Calculated properties

compound & space group & system & theory & remark & result \\
\hline
Ti2NiZn5 & I4/mmm & - & PBEsol+SOC & - & DOS within ~0.2 eV of E_F 0.672 states/eV per atom \\
Ti4AuIn3 & P4/mmm & (110) surface, 10.4 Å film & LDA & - & DOS within ~0.2 eV of E_F 1.239 states/eV per atom \\
MgPd6Ga8 & R-3 & (10-11) surface, 11.8 Å film & rev-vdW-DF2 & - & DOS within ~0.2 eV of E_F 0.304 states/eV per atom \\
LaCo2Ga5 & Immm & (100) surface, 6.0 Å film & LDA & - & DOS within ~0.2 eV of E_F 0.842 states/eV per atom \\
La2BiS & R-3m & (10-10) surface, 7.6 Å film & HSE06 & - & DOS within ~0.2 eV of E_F 0.532 states/eV per atom \\
CuAg5 & P-3m1, no. 164 & - & HSE06 & - & DOS within ~0.2 eV of E_F 0.237 states/eV per atom \\
SrMgAg & P4/nmm & (100) surface, 6.8 Å film & r²SCAN+SOC & - & DOS within ~0.2 eV of E_F 0.650 states/eV per atom \\
Sc2ZrO & Cmmm & (100) surface, 4.8 Å film & r2SCAN & - & DOS within ~0.2 eV of E_F 1.134 states/eV per atom \\
AlCuCa & Pnma, no. 62 & (100)-oriented surface, film thickness 14.0 Å & PBEsol & - & DOS within ~0.2 eV of E_F 0.478 states/eV per atom \\
Zn2Au4Ce & I4/mmm, no. 139 & (100)-oriented surface, film thickness 3.5 Å & rVV10 & - & DOS within ~0.2 eV of E_F 1.059 states/eV per atom; spin polarisation of the electronic states near the Fermi level 68.55 %; largest on-site spin moment 1.148 Bohr magnetons \\
In3RhCa3Ge2 & - & slab cut parallel to the (10-10) plane, film thickness ~13 Å, plane indexed on the ordered lattice, Y replacing the outermost Ca atoms & optPBE-vdW & - & DOS within ~0.2 eV of E_F 0.590 states/eV per atom \\
Ni5Mn & Cmmm, no. 65 & (010)-oriented surface, film thickness 10.5 Å & HSEsol & - & DOS within ~0.2 eV of E_F 0.265 states/eV per atom; spin polarisation of the electronic states near the Fermi level -18.11 %; largest on-site spin moment 3.761 Bohr magnetons \\
Ir2TbB2 & Fddd, no. 70 & (100)-oriented surface, film thickness 4.4 Å & r2SCAN & - & DOS within ~0.2 eV of E_F 0.389 states/eV per atom; spin polarisation of the electronic states near the Fermi level -26.67 %; largest on-site spin moment 6.002 Bohr magnetons \\
LaFeO3 & R-3c & (11-20) surface, 8.2 Å film & r2SCAN & - & DOS within ~0.2 eV of E_F 0.304 states/eV per atom; spin polarisation of the electronic states near the Fermi level -47.97 %; largest on-site spin moment 3.560 Bohr magnetons \\
SrLa3Zn2 & P4/mmm & (101) surface, 10.9 Å film & r2SCAN & - & DOS within ~0.2 eV of E_F 1.206 states/eV per atom \\
Al2FeMn & I-4m2, no. 119 & (100)-oriented surface, film thickness 3.6 Å & LDA & - & DOS within ~0.2 eV of E_F 0.594 states/eV per atom; spin polarisation of the electronic states near the Fermi level 33.92 %; largest on-site spin moment 2.355 Bohr magnetons \\
RbCsO2Cl & Cm, no. 8 & (010)-oriented surface, film thickness 9.7 Å & LDA & - & DOS within ~0.2 eV of E_F 1.308 states/eV per atom \\
GaAu5Sc6 & Cmmm, no. 65 & (010)-oriented surface, film thickness 21.4 Å & HISS & doubtful & DOS within ~0.2 eV of E_F 0.415 states/eV per atom \\
AlNi4 & I4/m, no. 87 & - & MVS & - & DOS within ~0.2 eV of E_F 1.289 states/eV per atom \\
Ni2Pd5 & I4/mmm, no. 139 & (100)-oriented surface, film thickness 4.0 Å & PBEsol & - & DOS within ~0.2 eV of E_F 1.787 states/eV per atom; spin polarisation of the electronic states near the Fermi level -46.14 %; largest on-site spin moment 0.948 Bohr magnetons \\
AuPdSrAs2 & P4/nmm, no. 129 & (100)-oriented surface, film thickness 4.5 Å & PBEsol & doubtful & DOS within ~0.2 eV of E_F 0.370 states/eV per atom \\
Nb2SnPtS8 & Pm, no. 6 & 2D sheet, number of layers: 1 & mBEEF & - & DOS within ~0.2 eV of E_F 0.334 states/eV per atom \\
InAg2 & - & slab cut parallel to the (101) plane, ~8 Å thick ({610} of the parent cubic lattice), outermost In replaced by Au & BEEF-vdW & - & DOS within ~0.2 eV of E_F 0.316 states/eV per atom \\
TaPd6Cu5 & Cmmm & (010) surface, 17.6 Å film & HSE06 & - & DOS within ~0.2 eV of E_F 0.241 states/eV per atom \\